DFT results

| formula | symmetry | system | functional | remark | result | experiment |
|---|---|---|---|---|---|---|
| FeThS3 | Cmcm | double counting: following, kelvin: 600 | PBEsol+DMFT at 600 K | - | proportion of states on the magnetic ions at that gap's poorer edge 28 % | - |
| Zr3Fe3BeGe2 | P-62m | - | GGA-PBE | - | crystallographic density Dx 7.24 g/cm^3; energy relative to competing phases 39 meV/atom; energy of cohesion 5.45 eV per atom; electronic density of states at the Fermi level N(EF) 0.62 per eV per atom | - |
| Zr2Mo3Ir | P6_3/mmc | - | the RPA on formation and cohesion (on PBEsol's orbitals) | from hcp Zr | energy of formation from the elements within the RPA -0.35 eV per atom | - |
| TiCl2F | Immm | - | r²SCAN | - | volume 21.2 A^3/atom | - |
| BaNiTeO6 | P312 | - | r2SCAN+U | - | crystallographic density Dx 5.40 g/cm^3 | - |
| TlIF4 | I4/mcm | - | HSE | - | calculated minimum direct energy gap 4.46 eV | - |
| AuClF | Ibam | - | r2SCAN+rVV10 | - | net magnetic moment μ 0.00 μ_B/atom | - |
| PbAlF5 | P4/nmm | - | r2SCAN+rVV10 | - | crystallographic density Dx 6.75 g/cm^3; energy relative to competing phases 127 meV/atom; energy of cohesion 4.85 eV per atom | - |
| thallium nitrite | P2_1 | - | GGA-PBEsol | - | net magnetic moment μ 0.00 μ_B/atom | - |
| Cs2HgInBr6 | Fm-3m | - | r²SCAN | - | net magnetic moment μ 0.00 μ_B/atom | - |
| AcCoO3 | R-3c | - | r²SCAN | - | largest atom-resolved magnetic moment 2.83 μB; μ_0M_s 0.39 T; Fermi-level spin polarization magnitude 37 %; E(lowest non-FM order) − E(FM) 169.5 meV per magnetic atom | - |
| CuCo2S3 | Imm2 | double counting: fixed, kelvin: 600 | PBEsol+DMFT at 600 K with a fixed double counting | - | magnetic-ion contribution to the states at the poorer edge of the DMFT gap (0 if there is no gap or a wide band sets it) 0.0 %; site-averaged persistent magnetic moment μ_Co in DMFT 1.0 μB | - |
| GdMgGa | P-62m | - | r²SCAN | - | largest atom-resolved magnetic moment 7.23 μB; Fermi-level spin polarization magnitude 20 % | - |
| Ba2SiO4 | P-3m1 | - | GGA-PBE | - | net magnetic moment μ 0.00 μ_B/atom | - |
| calomel (mercurous chloride) | - | - | r²SCAN | - | E_form -0.71 eV per atom | formation enthalpy = -265.22 kJ/mol for Hg2Cl2 (298 K) |
| TlUO3 | Fd-3m | - | r²SCAN | - | crystallographic density Dx 8.85 g/cm^3; energy relative to competing phases 14 meV/atom; energy of cohesion 5.97 eV per atom; electronic density of states at the Fermi level N(EF) 0.24 per eV per atom | - |
| Ag2CdGeS4 | I-42m | - | a fit to the RPA's screening (on r2SCAN's bands) | - | screening parameter 1.25 Å⁻¹ | - |
| silver metavanadate | C2/m | non-spin-polarized | GGA-PBE | - | crystallographic density Dx 1.16 g/cm^3; energy of cohesion 5.13 eV per atom | AgVO3 (orthorhombic): density = 5200 kg/m³ |
| ZrICl2 | Pmmn | - | HSE | - | calculated bandgap energy 0.99 eV | - |
| NdTcB2O8 | P1 | - | r2SCAN+rVV10 | 4f moments left out | net magnetic moment μ 0.00 μ_B/atom | - |
| VFeCoBe | R-3m | - | r²SCAN | - | E_form -0.19 eV per atom | - |
| MoMnP | Pnma | - | r²SCAN | - | bulk elastic modulus 200 GPa | - |
| TiNbCo2Sn2 | P-4m2 | - | GGA-PBEsol | - | volume 17.0 A^3/atom | - |
| Na2BaSiO4 | P-1 | - | r²SCAN | - | crystallographic density Dx 3.78 g/cm^3; energy relative to competing phases 66 meV/atom; energy of cohesion 5.17 eV per atom | - |
| HfVO3(AsO4) | R3 | - | r²SCAN | - | energy relative to competing phases 3 meV/atom | - |
| KAgTe | P4/nmm | - | r²SCAN | - | E_form -0.75 eV per atom | - |
| silicon tetrafluoride | I-43m | - | GGA-PBE | - | E_form -3.15 eV per atom | - |
| sodium metaborate | R-3m | - | r²SCAN | - | calculated bandgap energy 4.88 eV | - |
| BaCO3 | P-421m | - | HSE | - | calculated minimum direct energy gap 5.44 eV; crystallographic density Dx 4.75 g/cm^3; energy relative to competing phases 104 meV/atom | BaCO3 (witherite, Pnma): density = 4.314 g/cm³ (X-ray cell) |
| Tm3Lu3AuBi2 | P-62m | compare: mixture | BEEF-vdW against the same mixture | - | BEEF-vdW energy relative to the mixture of competing phases 24 meV/atom | - |
| Cs3TaS4 | I-43m | - | GGA-PBE | - | E_form -1.28 eV per atom | - |
| Er5C2N2 | R-3m | - | r²SCAN | - | E_form -1.19 eV per atom | - |